DFT results

Calculations on Cd2 Mg1 O8 Zn5 in Pm with DFT-HSE06 (remark: doubtful: it includes the strain energy of another functional's geometry) yield a mixing energy relative to Mg3Zn5O8 and Cd3Zn5O8 in the Pm structure of -7.072 meV per atom.